Task: estimate the DFT (LDA) result for Pb2TiVO6 (No. 123).
Answer: lattice constant a 3.850 Å and lattice constant c 7.717 Å

Task: estimate the DFT-PBE result for Ru2GeSi(001) surface (No. 4) (4.8 Å film).
Answer: surface energy 1.97 J/m²

Experimentally, BaZrO3 (cubic, Pm-3m) has a density of 6.26 g/cm³ (theoretical density).
Task: estimate the DFT-PBEsol result for BaZrO3 (No. 74).
Answer: density 6.240 g/cm³, mean distance to the nearest neighbour 2.265 Å, lattice constant a 5.926 Å, lattice constant b 8.381 Å, lattice constant c 5.926 Å and mean distance from Ba to its 5 nearest neighbours 2.952 Å

Q: What does PBE+D3(BJ) give for W4Se7Te (P3m1)?
A: The lattice constant a is 3.307 Å and the lattice constant c is 25.82 Å.

Q: What does DFT-PBEsol give for Cs4Na3LiSi2O8 (No. 1) (remark: doubtful: it includes the strain energy of another functional's geometry)?
A: The energy of mixing from Cs2Li2SiO4 and Cs2Na2SiO4 in the P-1 structure is 3.515 meV/atom.

Task: estimate the DFT-PBEsol result for a substitutional Fe impurity at the Ni site (Fe_Ni) in fluorite-type NiSi2 (1 in 8).
Answer: density of states within about 0.4 eV of the Fermi level 0.223 states/eV per atom

Task: estimate the DFT-PBE result for MnS2(001) surface (No. 205) (11.0 Å film).
Answer: work function 4.88 eV

Q: What does PW91 give for Li2HCl(11-20) surface (No. 166) (8.3 Å film)?
A: The computed band gap is 3.60 eV.

Task: estimate the DFT (LDA) result for a substitutional Sb impurity at the Ge site (Sb_Ge) in Sn2GeSi (No. 160) (14.3% Sb).
Answer: density of states within about 0.4 eV of the Fermi level 0.236 states/eV per atom

Task: estimate the hybrid DFT (HSE06) result for a substitutional Pb impurity at the In site (Pb_In) in WZ InP (1 in 18).
Answer: net spin moment of the cell 1 μB and largest spin moment on one atom 0.083 μB

Q: What does DFT-PBE give for a substitutional Ni impurity at the Co site (Ni_Co) in CaAgCoAs2 (No. 119) (1 in 6)?
A: The density of states within about 0.4 eV of the Fermi level is 0.651 states/eV per atom, the spin polarisation near the Fermi level is -8.86 %, the net spin moment of the cell is 1.18 μB and the largest spin moment on one atom is 1.234 μB.

Task: estimate the GFN1-xTB (tight binding) result for AlIn2GaN4 (No. 111).
Answer: bulk modulus 86 GPa